{"compound": "AgSn3Se6", "space_group": "R3, no. 146", "method": "r2SCAN+rVV10", "density of states at the Fermi level [per eV per atom]": 0.56}